DFT results

C10H10Br2N2Pd (C2/m), -1% isotropic strain within the (100) plane by r²SCAN+rVV10 (remark: doubtful) => harmonic mean of the directional hole effective masses 3.587 m_0
La3Y2ScO9 (P3m1) by GGA-PBEsol => V/N 14 Å³ per atom
PbTaNO2 (P4/mmm) by r²SCAN => lattice parameter a 4.019 Å, c 4.139 Å, calculated density 10.79 g/cm3, mean nearest-neighbor separation 2.188 Å
In4Sn4SbP3 (P-43m) by BEEF-vdW => theoretical band gap E_g 0.0 eV
PdF2 (Pa-3) by PET-OMAD-S (machine-learned potential) => isotropic aggregate V_P 4.723 km s⁻¹, v_t (polycrystal) 1.909 km s⁻¹, Debye temperature from elastic constants 279.8 K
TiPd4Ge3 (I4/mmm) by GGA-PBEsol => lowest zone-center optical phonon frequency (negative if imaginary) -58.27 cm^-1
Fe2WCSn (P4/mmm) by HSE => lowest zone-center optical phonon frequency (negative if imaginary) 122.2 cm^-1
BaMnSb (P4/nmm) by LDA (remark: not the ground state; doubtful) => magnetocrystalline anisotropy energy (MAE, easy axis positive) 0.031 meV per atom
Mg4Au3Pb (R-3m) by HSE => D(E) averaged from about 0.2 eV below to about 0.2 eV above E_F 0.271 states/eV per atom
TaNiPd (Pmmn) by PET-OMat-S (machine-learned potential) => lowest zone-center optical phonon frequency (negative if imaginary) 77.93 cm^-1
LaCuPO (R-3m) by r²SCAN => theoretical band gap E_g 0.0 eV
PbBi2HfO6 (R3) by MACE-MPA-0+D3(BJ) (machine-learned potential) => arithmetic mean of the Voigt and Reuss shear moduli 16.36 GPa, polycrystalline Young's modulus (Hill) 45.99 GPa, elastic stiffness c11 150.6 GPa, elastic stiffness c12 130.8 GPa, elastic stiffness c13 54.41 GPa, elastic stiffness c33 70.15 GPa
Nd2MnIr4As3 (P-4m2) by PBEsol+SOC => total magnetic moment per atom 0.9 μB per atom
KCs3I4 (Cmmm) by LDA => formation energy -1.8 eV/atom
BaSr2Ti3O9 (P4/mmm), +3% isotropic strain within the (100) plane by LDA+U => strain-induced change in total energy 25.13 meV per atom, mean in-plane stress σ_∥ (positive = tensile) 10.51 GPa
Ta4AuC2Bi (P-6m2) by optB88-vdW => D(E) averaged from about 0.2 eV below to about 0.2 eV above E_F 0.356 states/eV per atom